1. gas-phase dissociative electron attachment e⁻ + Zr(NHMe)(NMe2)3 → Zr(NHMe)(NMe2)2⁻ (rearranged) + NMe2: ωB97M-V//ωB97X-D3(BJ) (remark: not checked against measurements) thermochemical threshold energy at 0 K 3.66 eV
2. bare W(110), band of the symmetric W-C stretch of C bonded to Mo, O and three W (mixed with the skeletal bend at C bonded to Mo, O and three W; the lower in wavenumber of 2 such; one mode per cell) at the reacting site after the step Mo(CO)6 → Mo(CO)5* + CO*, 1.1 nm² cell: r2SCAN+rVV10 (remark: the product may have lower forms) mean length of the stretching bonds 2.208 Å, Cartesian force constant between the bond's two atoms (along the bond) 6.9 eV/Å², share of the named motion in the band 34 %
3. wurtzite GaN with Gd on 33.3% of the cation sites, (0001) film at +1% biaxial strain, one quasi-random Ga32Gd16N48 cell, lowest unconstrained path found for polarization reversal in 48 formula units: DFT-r2SCAN (remark: not checked against measurements) switching barrier 45.8 meV per formula unit
4. alpha-cristobalite SiO₂ (101) surface carrying 4.9 × 10¹⁴ single silanols/cm², band of the symmetric Ir-C stretch of CH bonded to two C and Ir (mixed with the skeletal bend at CH bonded to two C and Ir; one mode per cell) at the reacting site after the step O-H* + Ir(EtCp)(cod) → O-Ir(cod)* + EtCpH (cod = 1,5-cyclooctadiene), cell area 1.6 nm²: rev-vdW-DF2 (remark: such values missed their lab check in r2SCAN+rVV10; the product may have lower forms) harmonic wavenumber 546 cm-1
5. Zn_Hf in free-standing monolayer 1T-HfS₂: rev-vdW-DF2 (remark: a lower bound, as the guest's own compounds aren't counted; not checked against measurements) formation energy when neutral (Hf-rich, with Zn from hcp Zn) 5.28 eV, formation energy when neutral (S-rich, with Zn from hcp Zn) 0.57 eV
6. amorphous Ta₂O₅ surface with an OH density of 4.7 nm⁻², reaction O-Ta(NMe2)4* + H2O → O-Ta(NMe2)3(OH)* + HNMe2 (co-reactant's ligand exchange; following O-H* + Ta(NMe2)5 → O-Ta(NMe2)4* + HNMe2; the grafted Ta is bonded to one O and one OH of the surface), 1.27 nm² surface cell: rev-vdW-DF2//r2SCAN+rVV10 (remark: r2SCAN+rVV10 missed its lab check on barriers; a barrierless path may exist; one patch of a glass that a learned potential made) activation barrier (from the adsorbed state) 0.00 eV, transition-state energy (relative to the separated reactants) -0.06 eV, reverse barrier (from the adsorbed products) 0.69 eV
7. fluorinated m-HfO₂(-111) with 18.3 F/nm², reaction Hf* + 4 F* + Si(CH3)3(OCH3)(g) → Hf vacancy + HfF3(OCH3)(g) + SiF(CH3)3(g) at a top Hf atom (originally bonded to 6 F; already out on the surface, 6.3 Å from its lattice site), rebuilt surface, 1.31 nm² simulation cell: rev-vdW-DF2//r2SCAN+rVV10 (remark: r2SCAN+rVV10 missed its lab check on which materials etch; the surface has many rebuilt forms, and lower ones may exist; the surface is metastable, as it has a lower form) overall reaction energy per atom removed 1.85 eV
8. pristine Mo(110) slab, band of the symmetric N-H stretch of NH2 bonded to two Mo (one mode per cell) at the reacting site before the step NH2* → NH* + H* (earlier: NH2 is adsorbed alone), cell area 1.1 nm²: r2SCAN+rVV10 mean length of the stretching bonds 1.017 Å, Cartesian force constant between the bond's two atoms (along the bond) 39.6 eV/Å²